DFT results

formula	case	functional	remark	result
CH<sub>3</sub>OH* → CH<sub>2</sub>OH* + H* on the Si-terminated Mo<sub>5</sub>Si<sub>3</sub>(110) surface	-	optB88-vdW//rev-vdW-DF2	the same calculation in rev-vdW-DF2 missed its lab check	forward activation barrier from the adsorbed reactant 1.04 eV; E<sub>TS</sub> relative to the gas-phase reactant 0.37 eV
reaction Ti(N(CH3)2)2(NH3)* → Ti(N(CH3)2)2(NH2)* + H* on N/Ti-terminated TiN(100)	-	rev-vdW-DF2	this method missed its lab check; the barrier may be too low, as DFT didn't follow the whole path	forward activation barrier from the adsorbed reactant 0.44 eV
CH<sub>3</sub>CH(ads) → CH<sub>3</sub>C(ads) + H(ads) on ε-TaN(10-11) (N termination)	-	optB88-vdW//rev-vdW-DF2	the same calculation in rev-vdW-DF2 missed its lab check	forward activation barrier from the adsorbed reactant 0.39 eV
CH<sub>2</sub>CHCHCH<sub>2</sub>O(a) → CH<sub>2</sub>CHCHCH<sub>2</sub>(a) + O(a) on the Ru(10-11) facet	-	RPBE//rev-vdW-DF2	-	forward activation barrier from the adsorbed reactant 0.75 eV
loss of one H atom from adsorbed C<sub>2</sub>H<sub>6</sub> to the surface, forming C<sub>2</sub>H<sub>5</sub>* and H*, on Si-terminated MoSi<sub>2</sub>(112) in the tetragonal phase	-	r2SCAN+rVV10//rev-vdW-DF2	the same calculation in rev-vdW-DF2 missed its lab check	forward activation barrier from the adsorbed reactant 1.36 eV; E<sub>TS</sub> relative to the gas-phase reactant 1.12 eV
the reaction CH3CC* → CH2CC* + H* on W(110)	-	optB88-vdW//rev-vdW-DF2	the same calculation in rev-vdW-DF2 missed its lab check	forward activation barrier from the adsorbed reactant 0.80 eV
HCHO* → CH<sub>2</sub>* + O* on Al/Ni-terminated NiAl(110)	-	optB88-vdW//rev-vdW-DF2	the same calculation in rev-vdW-DF2 missed its lab check	forward activation barrier from the adsorbed reactant 0.65 eV; E<sub>TS</sub> relative to the gas-phase reactant -0.61 eV
surface reaction SiHF<sub>2</sub>* → SiHF* + F* on the Si-terminated MnP-type RhSi(011) surface (axes b < a < c)	-	RPBE//rev-vdW-DF2	-	forward activation barrier from the adsorbed reactant 0.31 eV
*MoI<sub>2</sub> → *MoI + *I on Mo(110) predosed with oxygen to 6.2 atoms nm⁻²	A = 1.12 nm²	optB88-vdW//rev-vdW-DF2	the same calculation in rev-vdW-DF2 missed its lab check on clean surfaces' barriers; the layer rearranges into a higher form than its reference, and a lower one may exist	forward activation barrier from the adsorbed reactant 0.41 eV; E<sub>a</sub>,rev (from separately adsorbed products) 0.08 eV; change in transition-state energy from the clean surface, with both energies relative to the gas 1.29 eV
the reaction Ru(acac)3* → Ru(acac)2* + acac* on Ru/Si-terminated CsCl-type RuSi(110)	acac: acetylacetonate	r2SCAN+rVV10//rev-vdW-DF2	the same calculation in rev-vdW-DF2 missed its lab check; DFT didn't follow the whole path	forward activation barrier from the adsorbed reactant 0.36 eV; E<sub>TS</sub> relative to the gas-phase reactant -1.04 eV
CH<sub>3</sub>N* → CH<sub>3</sub>* + N* on the Si/Ti-terminated C54-TiSi<sub>2</sub>(131) surface (lattice parameters a < b < c)	-	optB88-vdW//rev-vdW-DF2	the same calculation in rev-vdW-DF2 missed its lab check	forward activation barrier from the adsorbed reactant 1.50 eV
the reaction CH3CH2CH2CH2* → CH3CH2CH2CH* + H* on Si-terminated tetragonal WSi2(112)	-	optB88-vdW//rev-vdW-DF2	the same calculation in rev-vdW-DF2 missed its lab check; the barrier may be too low, as DFT didn't follow the whole path	forward activation barrier from the adsorbed reactant 1.66 eV